DFT results

crystal  symmetry  theory  formation energy [eV per atom]
CsAuF4  Immm  r2SCAN  -2.0
Sc5Mo  Cm  r2SCAN  0.1
HgPdBr6  C2/m  r2SCAN+rVV10  -0.3
C9H13NO3  P-1  r2SCAN+rVV10  -0.4
LaPd5As  P4/mmm  r2SCAN  -0.6
LuYSi2O7  C2  r2SCAN  -3.5
Lu(TeO3)Br  Pnma  r2SCAN  -2.2
Y2Rh5GeB2  P4/mbm  r2SCAN  -0.8
LaCo2Ga2  I4/mmm  r2SCAN  -0.3
La6Mg2ON  Fm-3m  r2SCAN+rVV10  -1.0
C24H26Br2Si2  P-1  r2SCAN+rVV10  0.0
TbNiGa4  Cmcm  r2SCAN  -0.6
RaZnAm2O5  I4/mcm  r2SCAN  -2.7
K2Ba(SO4)2  R-3m  r2SCAN  -2.2
ScIrZn  P-62m  r2SCAN  -0.7
Rb4Cd3Br10  I4/mmm  r2SCAN+rVV10  -1.5
Ba5Zn6  Cmmm  r2SCAN  -0.2
Ag3TeSe2  C2/m  r2SCAN+rVV10  0.0
CsSnF5  P4/mmm  r2SCAN  -2.9
CsIn2TiBr6  Cm  r2SCAN+U+rVV10  -1.3
LiH2F3  Pnma  r2SCAN+rVV10  -2.2
CaRu2B2  I4/mmm  r2SCAN  -0.4
In2USnBr8  P-1  r2SCAN+U  -1.1
BaCu5P3  Cmcm  r2SCAN  -0.4